Simulation summary

According to DFT (PBEsol), MgIn2SiN4 (I-42m, #121) ((001) biaxial strain, ε = +0.8%) has a hole effective mass mh* harmonically averaged over directions of 0.927 mₑ, a strain energy Es of 0.750 meV per atom and an average in-plane stress (tensile positive) of 1.216 GPa.
According to rMGGAC, Be2Br3I (Cm, #8) (remark: doubtful) has a hole effective mass mh* harmonically averaged over directions of 4.104 mₑ.
According to r2SCAN meta-GGA, Ga7P3As4 (R3m, #160) has a hole effective mass mh* harmonically averaged over directions of 0.194 mₑ.
At the r2SCAN meta-GGA level, BaPbTi2O6 (Amm2, #38) shows a hole effective mass mh* harmonically averaged over directions of 0.777 mₑ.
According to r2SCAN meta-GGA, CsK2AsO4 (I-42m, #121) (under uniaxial strain of -1% in the [110] direction) (remark: doubtful) has a hole effective mass mh* harmonically averaged over directions of 3.507 mₑ.
At the DFT (PBEsol) level, YCoZn4 (F-43m, #216) (pressurized to 5 GPa) shows a hole effective mass mh* harmonically averaged over directions of 0.191 mₑ.
At the MS2 level, a two-dimensional (2D) nanosheet of Ga4TeSeS2 (uniaxial strain of -0.75% parallel to the shortest primitive vector) shows a hole effective mass mh* harmonically averaged over directions of 0.218 mₑ.
According to HLE16, BaBiCuTe3 (Cmcm, #63) (remark: doubtful) has a hole effective mass mh* harmonically averaged over directions of 1.622 mₑ.
At the r2SCAN meta-GGA level, a sheet of Pb2SSe (+0.8% biaxial strain in its plane) (remark: doubtful) shows a hole effective mass mh* harmonically averaged over directions of 0.249 mₑ.
At the MGGAC level, InBNP (C2/m, #12) shows a hole effective mass mh* harmonically averaged over directions of 0.465 mₑ.
According to DFT-LDA, Sn4Mg4Te3Se5 (Cmm2, #35) has a hole effective mass mh* harmonically averaged over directions of 0.236 mₑ.
According to r2SCAN+D3(BJ), tetragonal CHN (pressurized to 3 GPa) (remark: doubtful) has a hole effective mass mh* harmonically averaged over directions of 1.977 mₑ.
At the vdW-DF-cx level, anti-K2NiF4-type K4OBr2 (remark: doubtful) shows a hole effective mass mh* harmonically averaged over directions of 1.521 mₑ.
At the PBEsol+D3 level, Rb2BaSiSe4 (I-42m, #121) (remark: doubtful) shows a hole effective mass mh* harmonically averaged over directions of 1.176 mₑ.
According to r2SCAN meta-GGA, Bi2S2Se (Pnnm) has a hole effective mass mh* harmonically averaged over directions of 0.255 mₑ.
According to HSE06 hybrid DFT, Pb2Zn2Se3Te (C2, #5) (remark: doubtful) has a hole effective mass mh* harmonically averaged over directions of 0.557 mₑ.